- In2MgGe (P4/mmm): r2SCAN meta-GGA V/N 22.3 Å³/atom
- AlCu5Pd2 (Pbam): r2SCAN meta-GGA V/N 12.6 Å³/atom
- Pt2Ni3 (I4/mmm): r2SCAN meta-GGA V/N 12.6 Å³/atom
- AlFe14W (P4/mmm): r2SCAN meta-GGA V/N 12.0 Å³/atom
- Nb5VRu2 (I4/mmm): r2SCAN meta-GGA V/N 16.2 Å³/atom
- Ba6Sc2W3O18 (R-3m): r2SCAN meta-GGA V/N 14.1 Å³/atom
- WTiSi (Pnma): r2SCAN meta-GGA V/N 15.2 Å³/atom
- Mg4RbAs2P (P4/mmm): r²SCAN+rVV10 V/N 25.0 Å³/atom
- HfCuBi2S5 (Cmc2_1): r²SCAN+rVV10 V/N 21.5 Å³/atom
- Y3Rh4B4C3 (I4/mmm): r2SCAN meta-GGA V/N 12.8 Å³/atom
- UCaTl2Se4 (P2/m): r²SCAN+rVV10 V/N 29.3 Å³/atom
- Pt3La2Ge4Si (P-4m2): r2SCAN meta-GGA V/N 19.5 Å³/atom